DFT results

With GGA-PBEsol, we obtain for Cd2Pt (Fm-3m, no. 225) (remark: doubtful) a DOS within ~0.4 eV of E_F of 0.315 states/eV per atom. With GGA-PBE, we obtain for the F_O defect in cubic rhenium(VI) oxide (Pm-3m, no. 221) (1 out of 24) (remark: doubtful) a DOS within ~0.4 eV of E_F of 0.268 states/eV per atom. Calculations on C2TaZr (R-3m, no. 166) with GGA-PBE yield a DOS within ~0.4 eV of E_F of 0.283 states/eV per atom. Calculations on the neutral Mo_Te defect (site 1 of 2) in a sheet of molybdenum(IV) telluride (MoTe2) (36-atom host supercell) with GGA-PBE yield a DOS within ~0.4 eV of E_F of 0.334 states/eV per atom. Calculations on the neutral Vac_Se defect (next to 2 Mo and 1 Ta) in ordered TaW0.5Mo0.5Se4 (Pmm2, no. 25) (24-atom host supercell) with PBE+D3(BJ) (remark: doubtful) yield a DOS within ~0.4 eV of E_F of 0.449 states/eV per atom. Calculations on the neutral Vac_Nb defect in MoNbSe4 (Cm, no. 8) (36-atom host supercell) with GFN1-xTB (tight binding) yield a DOS within ~0.4 eV of E_F of 0.805 states/eV per atom. Calculations on C2NbZr (R-3m, no. 166) with GGA-PBEsol yield a DOS within ~0.4 eV of E_F of 0.297 states/eV per atom. Calculations on Ta2Se3S (P3m1) with LDA yield a DOS within ~0.4 eV of E_F of 0.475 states/eV per atom. With r²SCAN, we obtain for NbS6Se2Ta2W (Pm, no. 6) a DOS within ~0.4 eV of E_F of 0.495 states/eV per atom. Calculations on HfMoN5Ti2Zr (Cm, no. 8) with RPBE yield a DOS within ~0.4 eV of E_F of 0.402 states/eV per atom. With MS2, we obtain for IrMoO8Ru2 (Pm, no. 6) a DOS within ~0.4 eV of E_F of 0.385 states/eV per atom, a DOS spin polarization near E_F of 12.39 % and a maximum spin magnetic moment on a single atom of 0.953 μ_B. Calculations on GeHfNbO8Zr (P222, no. 16) with LDA (remark: doubtful) yield a DOS within ~0.4 eV of E_F of 0.228 states/eV per atom. With LDA, we obtain for the As_Ge defect in orthorhombic nickel monogermanide (1 out of 16) a DOS within ~0.4 eV of E_F of 0.370 states/eV per atom. Calculations on B2LaRu3 (P6/mmm, no. 191) with r²SCAN+rVV10 yield a DOS within ~0.4 eV of E_F of 0.668 states/eV per atom. Calculations on the neutral Vac_Y defect in Cu2Y (Imma, no. 74) (24-atom host supercell) with r²SCAN (remark: doubtful: the average over energy may be far from the value at the Fermi level itself, and can even change the other way) yield a DOS within ~0.4 eV of E_F of 0.581 states/eV per atom. Calculations on HfZr7N8 (C2/m) with GGA-PBEsol yield a DOS within ~0.4 eV of E_F of 0.316 states/eV per atom. Calculations on cubic dimagnesium stannide with LDA yield a DOS within ~0.4 eV of E_F of 0.128 states/eV per atom. Calculations on the neutral Vac_Y defect in yttrium hexaboride (YB6) (Pm-3m, no. 221) (28-atom host supercell) with r²SCAN yield a DOS within ~0.4 eV of E_F of 0.056 states/eV per atom. With WC, we obtain for the Cd_Al defect in Al2Ni (P-3m1, no. 164) (x_Cd = 5.56%) a DOS within ~0.4 eV of E_F of 0.437 states/eV per atom. Calculations on the P_C defect (next to 4 Si) in ordered Ge0.5SiSn0.5C (P3m1, no. 156) (1 out of 8) with GGA-PBEsol yield a DOS within ~0.4 eV of E_F of 0.142 states/eV per atom. Calculations on NbS4Sn (P3m1, no. 156) with r²SCAN+rVV10 yield a DOS within ~0.4 eV of E_F of 0.317 states/eV per atom. Calculations on rutile VO2 (P42/mnm) with BLYP yield a DOS within ~0.4 eV of E_F of 0.514 states/eV per atom, a DOS spin polarization near E_F of 82.95 % and a maximum spin magnetic moment on a single atom of 1.014 μ_B. Calculations on the Fe_Co defect in Co2Ta (Fd-3m, no. 227) (1 out of 16) with GGA-PBEsol yield a DOS within ~0.4 eV of E_F of 1.373 states/eV per atom, a DOS spin polarization near E_F of -11.45 % and a maximum spin magnetic moment on a single atom of 1.402 μ_B. Calculations on the P_C defect in CGe2Si (Pmm2, no. 25) (x_P = 12.5%) with GFN1-xTB (tight binding) (remark: doubtful: the cells may differ in a second way, such as a distortion that only some of them made, so their differences needn't come from the stated change) yield a DOS within ~0.4 eV of E_F of 0.100 states/eV per atom. Calculations on the neutral Vac_Ba defect in Ba2NbO6Zr (P4/mmm, no. 123) (30-atom host supercell) with PW91 yield a DOS within ~0.4 eV of E_F of 0.089 states/eV per atom. Calculations on Al2GeNi9 (P-3m1, no. 164) with GGA-PBEsol (remark: doubtful) yield a DOS within ~0.4 eV of E_F of 0.791 states/eV per atom and a DOS spin polarization near E_F of -22.15 %. Calculations on the neutral Vac_Sr defect in Rh2Sr (Fd-3m, no. 227) (24-atom host supercell) with r²SCAN+rVV10 yield a DOS within ~0.4 eV of E_F of 1.135 states/eV per atom. Calculations on the N_C defect in zirconium sulfocarbide MAX phase (1 out of 8) with LDA yield a DOS within ~0.4 eV of E_F of 0.265 states/eV per atom. Calculations on Fe3NPd (Pm-3m, no. 221) with GGA-PBEsol yield a DOS within ~0.4 eV of E_F of 0.944 states/eV per atom, a DOS spin polarization near E_F of -52.07 % and a maximum spin magnetic moment on a single atom of 2.500 μ_B. Calculations on the neutral C_i defect in MoSi6W2 (Fmmm, no. 69) (27-atom host supercell) with BLYP yield a DOS within ~0.4 eV of E_F of 0.179 states/eV per atom. Calculations on Al4As2S3 (P-6m2, no. 187) with GGA-PBE (remark: doubtful) yield a DOS within ~0.4 eV of E_F of 0.215 states/eV per atom. With GGA-PBEsol, we obtain for As2TaW (Pmm2, no. 25) a DOS within ~0.4 eV of E_F of 0.395 states/eV per atom.